compound & theory & shortest distance across [Å] & interface dipole [eV] \\
\hline
Cu(111)/AlGaN$_2$(010) [wurtzite (10-10)] interface, coincidence cell 4 & r2SCAN+rVV10 & 2.03 & 0.453 \\
monoclinic MoTe$_2$(001)/BaMg$_2$Sb$_2$(0001) interface, coincidence cell 2 & r2SCAN+rVV10 & 2.96 & 0.525 \\
Au(111)/AgAlTe$_2$(101) interface & r2SCAN+rVV10 & 2.66 & 0.585 \\
Cu(110)/B$_6$O(01$\bar{1}$2) interface & r2SCAN+rVV10 & 1.93 & -0.288 \\
PdAs$_2$(110)/BaSnO$_3$(110) interface, coincidence cell 2 & r2SCAN+rVV10 & 2.09 & -0.0422 \\
NdSe(100)/GaSb(100) interface, coincidence cell 2 & r2SCAN+rVV10 & 3.10 & -1.52 \\
Im-3m Mo(110) on P42/mbc SeO2(100) & r2SCAN+rVV10 & 1.89 & -1.93 \\
PtSn(10$\bar{1}$0)/AlInP$_2$(112) [zincblende (110)] interface & r2SCAN+rVV10 & 2.49 & -0.643 \\